Computed values

- Na2Be5Zn3P6 (Cm): hybrid DFT (HSE06) (remark: doubtful: it includes the strain energy of another functional's geometry) enthalpy of mixing ΔH$_{mix}$ from the R$\bar{3}$m end members NaBe$_4$P$_3$ and NaZn$_4$P$_3$ 73.72 meV/atom
- NaBe2Zn2P3 (C2/m): DFT (r2SCAN) (remark: doubtful: it includes the strain energy of another functional's geometry) enthalpy of mixing ΔH$_{mix}$ from the R$\bar{3}$m end members NaBe$_4$P$_3$ and NaZn$_4$P$_3$ 72.09 meV/atom